Simulation summary

Compound & System & Functional & Remark & Result \\
\hline
aminated (001) facet of monoclinic HfO$_{2}$ with bridge sites occupied by NH$_{2}$ at 3.8 groups/nm² and OH at 3.8 groups/nm² & reaction O-H* + MoO2Cl2 → O-MoO2Cl* + HCl, 1.06 nm² surface unit cell & rev-vdW-DF2//r2SCAN+rVV10 & r2SCAN+rVV10 missed its lab check on barriers; a lower path may exist; the products lie above the transition state; the saddle may be that of another motion; the slab has a lower form & transition-state energy relative to the adsorbed state 0.99 eV; transition-state energy referenced to the reactants at infinite separation -0.53 eV \\
clean (110) surface of tungsten & reaction C2H5S* + H2 → EtSH + H* at a full inhibitor layer of ethanethiol (bound by EtSH → C2H5S* + ½ H2; 6.1 per nm²), 1.48 nm² surface unit cell & r2SCAN+rVV10 & an unconfirmed saddle; the saddle covers only an earlier part of the step & Bader partial charge on the reacting S atom in the transition-state structure -0.58 e \\
amorphous SiO$_{2}$ surface with an OH density of 4.1 nm⁻² & reaction RuCpEt(CO)2 → Ru(C5H5)Et(CO)* + CO (RuCpEt(CO)2 = dicarbonyl(cyclopentadienyl)(ethyl)ruthenium) at a full inhibitor layer of acetic acid (bound by AcOH + OH* → C2H3O2* + H2O; 3.4 per nm²), less one molecule per cell,, 1.45 nm² surface unit cell & optB88-vdW//r2SCAN+rVV10 & not checked against measurements; one patch of a glass that a learned potential made; the slab has a lower form & final-state energy with products adsorbed, relative to reactants at infinite separation 1.07 eV \\
bare TiN(100) slab & reaction Ru(tmm)(CO)3 → Ru(tmm)(CO)2* + CO* (Ru(tmm)(CO)3 = tricarbonyl(trimethylenemethane)ruthenium) at a full inhibitor layer of diethyl disulfide (bound by Et2S2 → 2 C2H5S*; 2.8 per nm²), 1.78 nm² surface unit cell & rev-vdW-DF2//r2SCAN+rVV10 & not checked against measurements & transition-state energy referenced to the reactants at infinite separation 2.11 eV; inhibitor-induced shift in transition-state energy (inhibited minus uninhibited surface, each at its best site) 2.41 eV; final-state energy with products adsorbed, relative to reactants at infinite separation 0.90 eV \\
clean (0001) surface of ruthenium & reaction SiC2H5Cl2* → SiCH3Cl* + CH2* + Cl* at a full inhibitor layer of dichlorodimethylsilane (bound by SiMe2Cl2 → SiC2H5Cl2* + ½ H2; 2.5 per nm²), 1.57 nm² surface unit cell & rev-vdW-DF2//r2SCAN+rVV10 & r2SCAN+rVV10 missed its lab check on layers' densities and losses; other bonds change too; some of the layer's molecules broke further as it was packed; the products may lie far above their lowest places & ΔE$_{rxn}$ to the adsorbed products -1.26 eV \\
Cu(100) carrying one Cl per two surface atoms in fourfold hollows, c(2×2) ordered & HfCl4 adsorbed, cell footprint 1.01 nm², gas pressure set to 10 Pa & transition-state theory on optB88-vdW//r2SCAN+rVV10 & not checked against measurements & log10 of the fractional coverage of physisorbed or chemisorbed intact molecules in equilibrium with the gas at 250 °C, not counting reactions -7.9 \\